Calculated properties

Within PBEsol, Ag3BiIn4 (space group #6) is found to have a cell length a of 5.746 Å, a cell length b of 4.509 Å, a unit cell dimension c of 7.098 Å, a theoretical density of 8.963 g/cc, an average nearest-neighbor distance of 2.868 Å and a mean Bi–neighbor distance (5 nearest neighbors) of 3.052 Å.
Within PBE, Cu substituting for Ag (site 4 of 4) in Ag9In2Sn (space group P2/m) (1 in 18) is found to have a density of states N(E) averaged over approximately E_F ± 0.4 eV of 0.289 states/eV per atom.
Within HSE06, the (001) face of SiS2 (silicon disulfide) (space group #205) (thickness t = 8.5 Å) (remark: doubtful: the cells may differ in a second way, such as a distortion that only some of them made, so their differences needn't come from the stated change) is found to have a calculated E_g of 2.30 eV.
ordered Zn0.75Cd0.25Te (space group #215) was studied in LDA, where its B_0 equals 53 GPa.